Calculated properties

1. thermal ALD cycle RuCp(CO)2Et/purge/H₂O/purge for Ru growth on Ru(101̄1), doses: 10 Pa for 2 s then 100 Pa for 10 s, with 5 s purges: a mean-field microkinetic model on rev-vdW-DF2 (worse than guessing on published processes) (remark: this model missed its lab check; the model has no sink for the precursor's carbon, so any that stays limits growth; no sign that the precursor is stable; rests on which adsorbates are assumed to crowd each other; the precursor may go on decomposing, so the real window may end far lower; the film may be impure) highest temperature of the ALD window, scanned from 50 to 400 °C 400 °C
2. Ni thermal ALD on Ni(111) with Ni(CH₂CHCH₂)₂ as the precursor and H₂O as the co-reactant, doses: 10 Pa for 2 s then 100 Pa for 10 s, with 5 s purges: a mean-field microkinetic model on r2SCAN+rVV10//rev-vdW-DF2 (worse than guessing on published processes) (remark: this model missed its lab check; the model has no sink for the precursor's carbon, so any that stays limits growth; no sign that the precursor is stable) highest temperature of the ALD window, scanned from 50 to 400 °C 325 °C
3. thermal Ir ALD (precursor: Ir(C₂H₄)₂(acac), reactant: H₂O, substrate: Ir(100)), doses: 10 Pa for 2 s then 100 Pa for 10 s, with 5 s purges, acac: acetylacetonate: a mean-field microkinetic model on optB88-vdW//rev-vdW-DF2 (worse than guessing on published processes) (remark: this model missed its lab check; the precursor already loosens a ligand as it lands; the model has no sink for the precursor's carbon, so any that stays limits growth; no sign that the precursor is stable) highest temperature of the ALD window, scanned from 50 to 400 °C 400 °C